Computed values

Ba3ZnO4 (R-3c) by r2SCAN meta-GGA -> energy spacing of the two uppermost valence bands 0.00 eV
Ba3Bi2 (R-3c, #167) by r2SCAN+rVV10 -> energy spacing of the two uppermost valence bands 0.00 eV
K2B2S7 (C2/c, #15) by r2SCAN meta-GGA -> energy spacing of the two uppermost valence bands 0.04 eV
Rb2CaP2O6 (R-3m) by r2SCAN meta-GGA -> energy spacing of the two uppermost valence bands 0.60 eV
C18H15BrNO3P (P-1, #2) by r2SCAN+rVV10 -> energy spacing of the two uppermost valence bands 0.20 eV
Sr4O(SeO3)Se2 (Pm, #6) by r2SCAN meta-GGA -> energy spacing of the two uppermost valence bands 0.09 eV
Rb2LaScS4 (P2/m, #10) by r2SCAN+rVV10 -> energy spacing of the two uppermost valence bands 0.01 eV
Ba3La2UAs6 (C2/m, #12) by r2SCAN+rVV10 -> energy spacing of the two uppermost valence bands 0.09 eV
C6H8O6U (P-1, #2) by r2SCAN+rVV10 -> energy spacing of the two uppermost valence bands 0.00 eV
(C4H4N2)(C6H2O2F4) (P-1) by r2SCAN+rVV10 -> energy spacing of the two uppermost valence bands 0.91 eV
Bi3CoO7 (Ama2, #40) by r2SCAN+U -> energy spacing of the two uppermost valence bands 0.00 eV
Al(SeH)Se (Pma2, #28) by r2SCAN+rVV10 -> energy spacing of the two uppermost valence bands 0.00 eV
Na3PtIn3O8 (R-3m, #166) by r2SCAN meta-GGA -> energy spacing of the two uppermost valence bands 0.00 eV
CsMgCl3 (P63/mmc) by r2SCAN+rVV10 -> energy spacing of the two uppermost valence bands 0.10 eV
KCoSnO4 (P2/m, #10) by r2SCAN+U -> energy spacing of the two uppermost valence bands 0.11 eV
Bi2TeSe2 (R3m, #160) by r2SCAN+rVV10 -> energy spacing of the two uppermost valence bands 0.75 eV
BaAg2S2 (I4_1/amd, #141) by r2SCAN+rVV10 -> energy spacing of the two uppermost valence bands 0.00 eV
LiCa2NSe (P4/mmm, #123) by r2SCAN meta-GGA -> energy spacing of the two uppermost valence bands 0.00 eV
La5AuSe8 (I-4) by r2SCAN+rVV10 -> energy spacing of the two uppermost valence bands 0.86 eV
ordered AgI0.8Cl0.2 (R3m, #160) by r2SCAN+rVV10 -> energy spacing of the two uppermost valence bands 0.00 eV
KB21H18 (C2) by r2SCAN meta-GGA -> energy spacing of the two uppermost valence bands 0.00 eV
SrLaGaS4 (P2_1/m, #11) by r2SCAN+rVV10 -> energy spacing of the two uppermost valence bands 0.29 eV
BaBi(SeO3)2Cl (Cmc2_1, #36) by r2SCAN meta-GGA -> energy spacing of the two uppermost valence bands 0.00 eV
Bi2W3O10(TeO3)2 (C2/c, #15) by r2SCAN meta-GGA -> energy spacing of the two uppermost valence bands 0.00 eV
Ti2Pd2InSb (I-42d) by r2SCAN meta-GGA -> energy spacing of the two uppermost valence bands 0.00 eV
ordered BBr2Cl (Pm, #6) by r2SCAN+rVV10 -> energy spacing of the two uppermost valence bands 0.29 eV
SrMgBiF (P4/nmm, #129) by r2SCAN+rVV10 -> energy spacing of the two uppermost valence bands 0.00 eV
C7H18Br2N4OPdS (P-1, #2) by r2SCAN+rVV10 -> energy spacing of the two uppermost valence bands 0.00 eV
ordered Rb0.5K0.5PbCl3 (Amm2, #38) by r2SCAN+rVV10 -> energy spacing of the two uppermost valence bands 1.06 eV
C18H14Cl2OTi (P-1, #2) by r2SCAN+rVV10 -> energy spacing of the two uppermost valence bands 0.04 eV
SrPdP6 (C2/m, #12) by r2SCAN meta-GGA -> energy spacing of the two uppermost valence bands 0.66 eV
CsK2Br3 (P-3m1) by r2SCAN+rVV10 -> energy spacing of the two uppermost valence bands 0.00 eV